r²SCAN run on W3TcSi8 [P4/mmm] finished: volume = 13 Å³ per atom
r2SCAN+rVV10 run on Ti2SeS2 [P21/m] finished: volume = 18 Å³ per atom